We ran r²SCAN on Li2ThPb (Fm-3m) and found that its modulus of rigidity (G) is 22.6 GPa and its elastic modulus (E) is 59 GPa.